DFT results

Crystal	Space group	Case	Functional	Result
Co3W2Si(10-13) surface	P6_3/mmc	non-spin-polarized	PBEsol	surface energy per unit area 3.27 J/m2
Ir2CuO6(11-21) surface	P321	-	r2SCAN	surface energy per unit area 1.47 J/m2
TaK3Te4	Pmn2_1	species: Te	r2SCAN+rVV10	ΔE_rxn for Te(s) release 0.85 eV per Te atom; mass fraction released as Te in the first step 39.4 %
Os2WNb5(211) surface	P-4m2	-	r2SCAN	surface energy per unit area 3.04 J/m2
Mo2WTa2O14	P-1	-	HSE06	theoretical smallest direct gap 3.52 eV; theoretical electronic band gap Eg with SOC included 3.40 eV
CuScHf2N4	Cmmm	-	derived from r2SCAN, and from the RPA on the lowest face (on RPBE's orbitals, with r2SCAN's relaxation)	RPA-based ideal brittle fracture toughness KG 0.94 MPa √m
Ta6In3C4	P-6m2	-	PBEsol	ρ 12.96 g/cm^3; decomposition energy (negative if stable) 24 meV atom⁻¹; density of states at the Fermi level 0.36 per eV per atom
bismuth antimonate (BiSbO4)	Pnna	-	r2SCAN	net spin moment 0.00 μB per atom